{"compound": "Ru4GeSi3", "space_group": "R3", "method": "PET-OMat-S (machine-learned potential)", "E_form [eV per atom]": -0.51}
{"compound": "Mg5CuO6", "space_group": "C2/m", "method": "MACE-MPA-0 (machine-learned potential)", "E_form [eV per atom]": -2.42}
{"compound": "Ru7Nb5AlTi", "space_group": "Amm2", "method": "r2SCAN", "E_form [eV per atom]": -0.45}
{"compound": "ordered Mg0.4Hg0.6O", "space_group": "Imm2", "method": "TPSS", "remark": "doubtful: it includes the strain energy of another functional's geometry", "E_form [eV per atom]": -1.17}
{"compound": "MoHfSi", "space_group": "Pnma", "method": "PBE", "remark": "doubtful: it includes the strain energy of another functional's geometry", "E_form [eV per atom]": -0.70}
{"compound": "W2TaO8", "space_group": "Amm2", "method": "PBE", "remark": "doubtful: it includes the strain energy of another functional's geometry", "E_form [eV per atom]": -2.35}
{"compound": "ordered GaTe0.25Se0.5S0.25", "space_group": "P3m1", "method": "PET-OMat-S+D3(BJ) (machine-learned potential)", "E_form [eV per atom]": -0.50}
{"compound": "SnHfS2Se2", "system": "2D sheet", "method": "PET-OMat-S (machine-learned potential)", "E_form [eV per atom]": -0.85}
{"compound": "SnOS", "space_group": "P4/nmm", "method": "r²SCAN+rVV10", "E_form [eV per atom]": -0.85}
{"compound": "TaP", "space_group": "P-6m2", "method": "PBE", "E_form [eV per atom]": -0.95}
{"compound": "TaHf2Si3C6", "space_group": "P3m1", "method": "r2SCAN", "remark": "doubtful: it includes the strain energy of another functional's geometry", "E_form [eV per atom]": -0.21}
{"compound": "Ni3CoSmC", "space_group": "P6/mmm", "method": "PBE", "E_form [eV per atom]": -0.14}
{"compound": "MgCdS2", "space_group": "R-3m", "method": "PBE", "E_form [eV per atom]": -0.96}
{"compound": "Sn2In4Au3", "space_group": "P3m1", "method": "LDA", "remark": "doubtful: it includes the strain energy of another functional's geometry", "E_form [eV per atom]": -0.22}
{"compound": "TaLaO2S2", "space_group": "R-3m", "method": "r2SCAN", "remark": "doubtful: it includes the strain energy of another functional's geometry", "E_form [eV per atom]": -2.36}
{"compound": "ordered Ga0.5Al0.5Bi", "space_group": "P3m1", "method": "SCAN", "E_form [eV per atom]": 0.04}
{"compound": "InAl2N3", "space_group": "I4/mmm", "method": "PET-OMAD-S (machine-learned potential)", "E_form [eV per atom]": -0.66}
{"compound": "WTiCS", "space_group": "P-6m2", "method": "PET-OMat-S (machine-learned potential)", "E_form [eV per atom]": -0.69}
{"compound": "Ta3NbIr4", "space_group": "I4/mmm", "method": "PBEsol", "E_form [eV per atom]": -0.57}
{"compound": "Ag2La2Si3O10", "space_group": "I4/mmm", "method": "PBEsol", "E_form [eV per atom]": -2.44}
{"compound": "MgPtHf4", "space_group": "C2/m", "method": "SevenNet-l3i5 (machine-learned potential)", "E_form [eV per atom]": -0.36}
{"compound": "SrBaRu2O6", "space_group": "P4/mmm", "method": "MACE-MPA-0 (machine-learned potential)", "E_form [eV per atom]": -1.88}
{"compound": "GaSbSe3", "system": "2D sheet", "method": "PET-MAD-S 1.6 (machine-learned potential)", "E_form [eV per atom]": -0.35}
{"compound": "Al2PdLi", "space_group": "Fm-3m", "method": "PBEsol", "E_form [eV per atom]": -0.65}